Simulation summary

CaPdZn₁₁ [C2/m] by r2SCAN meta-GGA -> permittivity at 633 nm (ε1) -16, permittivity at 633 nm (ε2) 19
Ga₂O₈Si₂Sr feldspar by r2SCAN meta-GGA -> mean Bader basin volume (Sr) 18.2 Å³, mean Bader basin volume (Ga) 9.0 Å³, mean Bader basin volume (Si) 2.8 Å³, mean Bader basin volume (O) 17.6 Å³
AgAl₂Au₆ [C2/m] by r2SCAN meta-GGA -> reflectance (450 nm) 72 %, reflectance (550 nm) 78 %, reflectance (633 nm) 80 %, reflectance (650 nm) 80 %
IrRh₉Zn₂ [P4/mmm] by r2SCAN meta-GGA -> electrons per atom (filled shells, Rh 4d) 8.3, band centre from the Fermi level (filled shells, Rh 4d) -2.79 eV, electrons per atom (filled shells, Ir 5d) 7.8, band centre from the Fermi level (filled shells, Ir 5d) -3.80 eV, electrons per atom (filled shells, Zn 3d) 10, band centre from the Fermi level (filled shells, Zn 3d) -7.06 eV
HfZr2Al [P4/mmm] by r2SCAN meta-GGA -> nearest neighbours (Zr–Al) 3.00 Å, nearest neighbours (Hf–Hf) 3.15 Å
Zr3Pt [Cmcm] by r2SCAN meta-GGA -> permittivity at 633 nm (ε1) -3.6, permittivity at 633 nm (ε2) 27
Se₂Si₂Y₅ [Cmce] by r2SCAN meta-GGA -> mean Bader charge (Y) 1.48 e, mean Bader charge (Si) -2.09 e, mean Bader charge (Se) -1.62 e
Rb2NaCeAt6 [Fm-3m] by r²SCAN+rVV10 -> electrons per atom (filled shells, Rb 4p) 6.0, band centre from the valence band top (filled shells, Rb 4p) -11.94 eV, electrons per atom (filled shells, Ce 5d) 1.8, band centre from the valence band top (filled shells, Ce 5d) -3.07 eV, electrons per atom (filled shells, Ce 4f) 1.3, band centre from the valence band top (filled shells, Ce 4f) -0.20 eV
GaMg₃Rh₂ [Fd3̄m] by r2SCAN meta-GGA -> field gradient Vzz (Ga) -4.74 ×10²¹ V/m², field gradient's asymmetry (Ga) 0.00, quadrupole coupling size (Ga) 19.6 MHz, highest NQR line (Ga) 9.79 MHz
LiTlThSe3 [Cmcm] by r²SCAN+rVV10 -> electrons per atom (filled shells, Se 4p) 4.6, band centre from the valence band top (filled shells, Se 4p) -1.60 eV
AgIrLa₂Mg₄ [Amm2] by r2SCAN meta-GGA -> colour CIELAB (L*) 81, colour CIELAB (a*) 1, colour CIELAB (b*) 2, colour CIELAB (C*) 2
YAcCr2O8 [F222] by r²SCAN+U -> effective density of valence states at 300 K 9.3e+20 per cm³, distance to the next valence band of its spin 0.04 eV, distance to the valence top of the other spin 2.07 eV
Ag2PbGeF8 [P2/m] by r2SCAN meta-GGA -> electron density of states mass 0.88 m_e, effective density of conduction states at 300 K 2.1e+19 per cm³, distance to the next conduction band 2.08 eV, hole mass 10 m_e, hole density of states mass 10 m_e, effective density of valence states at 300 K 8.4e+20 per cm³
Ca3In2N4 [C2/c] by r²SCAN shifted to the HSE06 gap -> refractive index at 589 nm (at 17° from a) 2.68, refractive index at 589 nm (along b) 2.75, refractive index at 589 nm (at 17° from c) 2.82
Sc8P3OS4 [R-3m] by r2SCAN meta-GGA -> nearest neighbours (Sc–O) 2.45 Å, nearest neighbours (Sc–P) 2.55 Å, nearest neighbours (Sc–S) 2.62 Å
Ge₂Ir₂Pr [P4/nmm] by r2SCAN meta-GGA -> states at Fermi level with spin-orbit coupling 0.50 per eV per atom
Ce₃HfRb₄Se₈ [R3̄m] by r²SCAN+rVV10 -> site moments (Ce) 1.07 μB, site moments (Hf) 0.19 μB
chromium aluminium carbide MAX phase by r2SCAN meta-GGA -> mean spins with what they induce (Cr) 1.38 μB
PdIr2S4 [Pnma] by r2SCAN meta-GGA -> electron density of states mass 1.6 m_e, effective density of conduction states at 300 K 5.1e+19 per cm³, distance to the next conduction band 0.02 eV, hole mass 2.3 m_e, hole density of states mass 4.8 m_e, effective density of valence states at 300 K 2.6e+20 per cm³
F₅MnYb [C2/c] by HSE06 hybrid DFT -> calculated band gap 2.3 eV
ScPtGaAl [Cmc21] by r2SCAN meta-GGA -> states at the Fermi level per eV per atom of its element (Sc 3d) 0.63, states at the Fermi level per eV per atom of its element (Pt 5d) 0.14, states at the Fermi level per eV per atom of its element (Ga 4s) 0.017, states at the Fermi level per eV per atom of its element (Ga 4p) 0.22, states at the Fermi level per eV per atom of its element (Al 3p) 0.22
As₂Cu₈P [Immm] by r2SCAN meta-GGA -> electrons per atom (filled shells, Cu 3d) 9.7, band centre from the Fermi level (filled shells, Cu 3d) -3.43 eV, electrons per atom (filled shells, As 4s) 1.8, band centre from the Fermi level (filled shells, As 4s) -11.61 eV, electrons per atom (filled shells, As 4p) 4.1, band centre from the Fermi level (filled shells, As 4p) -4.34 eV
F₆O₄STe₂ [P2₁2₁2₁] by r2SCAN meta-GGA -> shear modulus 6.9 GPa, Young's modulus 17.7 GPa, Poisson ratio 0.29, density 3.89 g/cm³, hydrostatic bulk modulus 13.2 GPa, universal anisotropy index 0.37
Pt₂RhRu [I4̄m2] by r2SCAN meta-GGA -> absorption of a small sphere in water (400 to 700 nm) 6.7 μm²/μm³, absorption of a small sphere in water (700 to 1350 nm) 1.5 μm²/μm³